[hybrid DFT (HSE06)] LaLuNb₂O₈ (I4̄, no. 82) (remark: doubtful: the cell and its end members may not have kept one structure): alloy formation enthalpy from the I41/a parent compounds LaNbO₄ and LuNbO₄ = 22.10 meV atom⁻¹